r2SCAN+rVV10 gives defect chalcopyrite zinc gallium telluride (absolute temperature 300 K) a frequency below which phonons contribute 50% of κL of 33 1/cm and a frequency below which phonons contribute 90% of κL of 68 1/cm.
r2SCAN meta-GGA gives lautite (CuAsS) (absolute temperature 600 K) a frequency below which phonons contribute 50% of κL of 38 1/cm and a frequency below which phonons contribute 90% of κL of 86 1/cm.
r2SCAN+rVV10 gives aluminium thiophosphate (I222) (absolute temperature 300 K) a frequency below which phonons contribute 50% of κL of 137 1/cm and a frequency below which phonons contribute 90% of κL of 312 1/cm.
r2SCAN+U predicts that AgCrO₂F₂ (P2₁/m) (absolute temperature 300 K) has a frequency below which phonons contribute 50% of κL of 61 1/cm and a frequency below which phonons contribute 90% of κL of 435 1/cm.
r2SCAN meta-GGA predicts that Sr₂TiIrO₆ (C2/m) (absolute temperature 600 K) has a frequency below which phonons contribute 50% of κL of 92 1/cm and a frequency below which phonons contribute 90% of κL of 286 1/cm.
r2SCAN meta-GGA predicts that Gd₂HfO₅ (Cmcm) (absolute temperature 300 K) has a frequency below which phonons contribute 50% of κL of 55 1/cm and a frequency below which phonons contribute 90% of κL of 165 1/cm.
r2SCAN+rVV10 gives Al₂GeTe (I-42d) (absolute temperature 300 K) a frequency below which phonons contribute 50% of κL of 43 1/cm and a frequency below which phonons contribute 90% of κL of 94 1/cm.
r2SCAN+rVV10 gives CuGa5Te8 (P-42m) (at 600 K) a frequency below which phonons contribute 50% of κL of 33 1/cm and a frequency below which phonons contribute 90% of κL of 67 1/cm.
r2SCAN meta-GGA predicts that calcium copper selenite (C2/c) (absolute temperature 300 K) has a frequency below which phonons contribute 50% of κL of 59 1/cm and a frequency below which phonons contribute 90% of κL of 173 1/cm.
r2SCAN+U predicts that Sr₃CuFe₂O₈ (Pmm2) (absolute temperature 300 K) has a frequency below which phonons contribute 50% of κL of 182 1/cm and a frequency below which phonons contribute 90% of κL of 417 1/cm.
r2SCAN meta-GGA gives SrMgAsF (P4/nmm) (absolute temperature 600 K) a frequency below which phonons contribute 50% of κL of 67 1/cm and a frequency below which phonons contribute 90% of κL of 252 1/cm.
r2SCAN meta-GGA predicts that barium vanadium trisulfide (Cc) (absolute temperature 300 K) has a frequency below which phonons contribute 50% of κL of 40 1/cm and a frequency below which phonons contribute 90% of κL of 255 1/cm.